First-principles data

DFT-HSE06 run on monoclinic ordered AgAl0.25Ga0.75S2 [#5] finished: average distance from Ga to its 4 nearest neighbors = 2.288 angstrom, average distance from Al to its 4 nearest neighbors = 2.262 angstrom
DFT-r2SCAN run on MgCd5S2Te4 [P1], Hg substituting for Cd (site 4 of 5), 1 in 10 finished: cell parameter a = 4.450 angstrom, lattice parameter b = 7.742 angstrom, c-axis length = 11.81 angstrom, avg. dopant–NN distance (4 neighbors) = 2.781 angstrom, ΔV/V (per-atom volumes) = 0.159 %
DFT-r2SCAN run on HgZnSSe [Pm], (010) surface, 18.1 Å film finished: surface energy = 0.2 J/m2
DFT-r2SCAN run on orthorhombic Ti2HfN [#65] finished: formation energy = -1.1 eV per atom
optB88-vdW run on monoclinic Sc3SbSe2 [#15] finished: DOS near EF (about ±0.4 eV) = 0.593 states/eV per atom
HISS run on rhombohedral SnPb3S3Se [#160] finished: calculated max. energy gap near EF = 0.704 eV, calculated energy gap between occupied and unoccupied states = 0.704 eV
HISS run on B2 AlIr finished: DOS near EF (about ±0.4 eV) = 0.148 states/eV per atom
DFT-r2SCAN run on Ag5Se [P-62m], (10-10) surface, 13.1 Å film (remark: doubtful) finished: DOS near EF (about ±0.2 eV) = 0.284 states/eV per atom
DFT-HSE06 run on orthorhombic AgScSrSSe2 [#63], (110) face, 11.5 Å slab finished: E_vac − E_VBM = 5.4 eV
DFT (LDA) run on monoclinic Co4W3NbGe4 [#6] (remark: doubtful: it includes the strain energy of another functional's geometry) finished: formation energy = -0.2 eV per atom
DFT-r2SCAN run on monoclinic Zr3Mg2O8 [#12], vanadium replacing Zr (site 2 of 2), 1 out of 6 finished: substitutional energy = 3.3 eV
DFT-HSE06 run on BaCa [P4/nmm], (100) surface, 7.0 Å film finished: calculated bandgap = 0.0 eV
DFT-r2SCAN run on Cs12Pt6CP11 [P1] finished: cell parameter a = 9.335 angstrom, lattice parameter b = 10.27 angstrom, c-axis length = 10.33 angstrom
r2SCAN+SOC run on cubic In2Rh [#225], (111) face, 10.9 Å slab finished: work function = 4.1 eV
DFT-PBEsol run on orthorhombic Fe11Si [#65] finished: magnetic moment = 1.8 μB per atom
DFT-HSE06 run on orthorhombic In2Ni [#70], (010) face, 11.7 Å slab (remark: doubtful: it includes the strain energy of another functional's geometry) finished: surface energy = 0.8 J/m2
DFT-r2SCAN run on tetragonal Cu2Ni9Cr [#123], neutral Cr on the Ni site (CrNi) (site 3 of 4), supercell of 48 atoms finished: DOS near EF (about ±0.4 eV) = 1.090 states/eV per atom, degree of spin polarisation around EF = -26.10 %, net spin magnetization integrated over the cell = 28.35 μ_B, maximum atom-resolved spin moment = 2.816 μ_B
DFT-r2SCAN run on Mg4YAg [Pmma], (001) surface, 22.9 Å film finished: surface energy = 1.0 J/m2
DFT-PBEsol run on orthorhombic ordered Hg0.5Zn0.5SnSb2 [#40] finished: volume = 33 Å3/atom
HSE12s run on cubic Po [#221], (111) face, 11.4 Å slab (remark: doubtful) finished: DOS near EF (about ±0.2 eV) = 0.706 states/eV per atom
DFT-PBEsol run on cubic InAuZr [#216], (110) face, 6.8 Å slab finished: surface energy = 1.8 J/m2
r2SCAN+D3(BJ)-ATM+SOC run on Mg2YPd3 [P4/mmm], La substituting for Y, 1 in 4 finished: substitutional energy = 0.6 eV
r2SCAN-L run on tetragonal SnTi2Mg [#123], Pb replacing Mg (PbMg), doped with 25% lead finished: DOS near EF (about ±0.4 eV) = 0.886 states/eV per atom
v2-sregTM run on tetragonal Al3CuRu2 [#129], (100) face, 10.6 Å slab (remark: doubtful) finished: DOS near EF (about ±0.2 eV) = 0.408 states/eV per atom